First-principles data

## the aqueous reaction H3PO4 + Si(OH)3(OGa(OH)2(H2O)) → Si(OH)3(OP(O)(OH)2) + Ga(OH)3(H2O), undissociated molecules at 1 mol/L in pure water, no explicit solvent
ωB97M-V/SMD//B3LYP-D4 results
remark: checked against only a few measurements
ΔG of reaction (25 °C): 17.7 kJ/mol
electronic energy of reaction: 25.1 kJ/mol

## amorphous In-Zn oxide (In:Zn = 1:1), Zn atom (bonded to 5 O; 2.94 Å from the defect) at interstitial H (charge +1; as a hydroxyl; nearest metals Zn at 2.2 Å, Zn at 2.3 Å, In at 2.4 Å, Zn at 2.8 Å and In at 2.9 Å)
HSE06 on r²SCAN geometries results
remark: such values missed their lab check; a learned potential made the glass
C_Q(⁶⁷Zn): -13.5 MHz